First-principles data

A N interstitial defect (N_{i}) in zinc oxide ZnO (charge +2, spin 1/2, about Cs symmetry, nucleus: Zn with 3 O at 1.89 to 1.96 Å and 1 N at 1.97 Å, 1.97 Å from the atom with the most spin) was studied in PBEsol on HSE06 geometries (remark: this charge is never the stable one), where its ⁶⁷Zn quadrupolar coupling constant CQ equals 26.6 MHz and its net unpaired spin inside the atomic Voronoi polyhedron equals 0.005 electrons.

Within PBEsol on HSE06 geometries, Ga-site Cr (Cr_{Ga}) in indium gallium zinc oxide InGaZnO4 (P2/m, no. 10) (Ga and Zn ordered in rows, charge +1, spin 1, about Cs symmetry, nucleus: Zn with 4 O at 1.96 to 2.01 Å, 3.23 Å from the atom with the most spin, mean of 2 alike) is found to have a ⁶⁷Zn quadrupolar coupling constant CQ of -7.44 MHz and a net unpaired spin inside the atomic Voronoi polyhedron of 0.004 electrons.